First-principles data

r2SCAN+rVV10//rev-vdW-DF2 run on elementary step HCHO* → CH₂* + O* on O-covered Mo(110) with 10.7 preadsorbed O atoms per nm², slab cell with a surface area of 1.12 nm² (remark: the same calculation in rev-vdW-DF2 missed its lab check on clean surfaces' barriers; the layer has a lower arrangement that the search missed; any barrier to entering the layer is left out) finished: energy of the transition state relative to the gas-phase reactant = -1.31 eV
optB88-vdW//rev-vdW-DF2 run on Rh(acac)(CO)₂(ads) → Rh(acac)(CO)(ads) + CO(ads) on Rh(211) at a precoverage of 5.6 Al nm⁻², 1.78 nm² cell, acac: acetylacetonate (remark: the same calculation in rev-vdW-DF2 missed its lab check on clean surfaces' barriers) finished: energy of the transition state relative to the gas-phase reactant = -5.29 eV
optB88-vdW//rev-vdW-DF2 run on the reaction CH3CH(CH3)OH* → CH3CH(CH3)O* + H* on Ru(0001) precovered with 1.9 (MeCp) per nm², 1.59 nm² cell (remark: the same calculation in rev-vdW-DF2 missed its lab check on clean surfaces' barriers; any barrier to entering the layer is left out) finished: energy of the transition state relative to the gas-phase reactant = -0.28 eV
r2SCAN+rVV10//rev-vdW-DF2 run on dissociation of adsorbed (CH₃)₂NNH₂ into adsorbed N(CH₃)₂ and adsorbed NH₂ on Ir(111) bearing 3.1 acetylacetonate ligands per nm², 1.61 nm² cell, acac: acetylacetonate (remark: the same calculation in rev-vdW-DF2 missed its lab check on clean surfaces' barriers; the layer has a lower arrangement that the search missed; the layer rearranges into a higher form than its reference, and a lower one may exist; the search may have missed a lower arrangement of the layer; any barrier to entering the layer is left out) finished: energy of the transition state relative to the gas-phase reactant = -0.52 eV